Simulation summary

## KHI$_2$ in I4/mcm
DFT-PBEsol results
remark: without LO-TO splitting
highest Γ-point phonon frequency: 896 cm⁻¹

## Pt$_4$Si$_3$Ge in Pm, -3% strain applied along the [001] axis
vdW-DF-cx results
density of states within about 0.2 eV of the Fermi energy: 0.240 states/eV per atom

## Ca$_4$Au$_2$AsP in P2/m
PET-MAD-S 1.6+D3(BJ) (machine-learned potential) results
B$_0$: 39 GPa

## Mg$_2$PbZnSe$_4$ in I$\bar{4}$2m
DFT (LDA) results
remark: without LO-TO splitting
highest Γ-point phonon frequency: 288 cm⁻¹

## LiSbO$_2$ in C2/c
DFT (r2SCAN) results
mean atomic volume: 16.0 Å³ per atom

## Cs4AuCuAs2 in C2/m, at 4 GPa
DFT-PBEsol results
remark: without LO-TO splitting
highest Γ-point phonon frequency: 289 cm⁻¹

## CaPd$_2$Ga$_3$ in P6/mmm
PET-MAD-S 1.6 (machine-learned potential) results
mean atomic volume: 17.8 Å³ per atom

## Rb$_2$P$_3$N$_3$ in Fmmm
r2SCAN+D3(BJ) results
remark: doubtful
harmonic mean of the directional hole effective masses: 0.428 m0

## AlB$_4$N$_3$P$_2$ in Imm2
PET-MAD-S 1.6 (machine-learned potential) results
mean atomic volume: 9.4 Å³ per atom

## ScAlN$_2$ in I4$_1$/amd, (001) in-plane biaxial strain of +1.5%
DFT (r2SCAN) results
calculated electronic band gap: 1.41 eV

## Hf$_2$ZrN in Immm
TM results
density of states within about 0.2 eV of the Fermi energy: 0.605 states/eV per atom
mean magnitude of the group velocity on the Fermi surface: 3.181 10⁵ m/s

## Ag$_2$CuIn in P4/mmm
hybrid DFT (HSE06) results
formation energy from the elements: -0.03 eV per atom

## K2CaCl4 in C2/m, +1% biaxial strain in the (010) plane
HSEsol results
calculated min. direct gap: 6.308 eV

## ScAu$_2$Si$_2$ in I4/mmm
optPBE-vdW results
mean atomic volume: 18.2 Å³ per atom

## Li$_2$ZnI$_4$ in Cmmm
hybrid DFT (HSE06) results
calculated electronic band gap: 2.90 eV

## LuAs2O4Cl in P4/mmm
DFT-PBEsol results
mean atomic volume: 13.4 Å³ per atom

## Cu$_2$HgBrCl$_2$I in P1
DFT-PBEsol results
formation energy from the elements: -0.48 eV per atom

## Sb$_2$SO$_6$ in C2/c, biaxially strained by -2.25% in the (010) plane, cell otherwise fixed
GLLB-SC results
calculated electronic band gap: 5.15 eV

## MgHgC$_4$N$_4$S$_4$ in I$\bar{4}$
r2SCAN+SOC results
remark: doubtful
harmonic mean of the directional hole effective masses: 3.153 m0

## spinel MgGa$_2$O$_4$ in Fd$\bar{3}$m
hybrid DFT (HSE06) results
formation energy from the elements: -2.23 eV per atom

## InGaSSe in R3m, biaxially strained by -3% in the (0001) plane, cell otherwise fixed
r2SCAN+D3(BJ) results
average nearest-neighbor distance ⟨d$_{NN}$⟩: 2.463 angstrom
min. Se–1NN distance: 2.572 angstrom
longest Se bond length in the first coordination shell: 2.572 angstrom

## Sr2RuAlO6 in Fm-3m
DFT (LDA) results
remark: not the ground state
density of states within about 0.2 eV of the Fermi energy: 0.505 states/eV per atom
spin polarization near the Fermi level: -2.79 %
largest single-site spin moment (m$_{max}$): 0.979 μ_B

## CaPd$_2$Sb in R$\bar{3}$m
PET-OMAD-S (machine-learned potential) results
Hill-averaged shear modulus G$_H$: 30.32 GPa
polycrystalline Young's modulus (Hill): 77.50 GPa
C$_{11}$: 168.9 GPa
C$_{12}$: 72.66 GPa
C$_{13}$: 23.19 GPa
C$_{33}$: 53.59 GPa

## CaCdGe in P4/nmm
optPBE-vdW results
minimum optical phonon frequency ω$_{min}$ at the Γ point (imaginary modes negative): 76.47 cm⁻¹